{"compound": "LaAgSn", "space_group": "P63mc", "method": "PET-MAD-S 1.6 (machine-learned potential)", "energy of formation [eV per atom]": -0.71}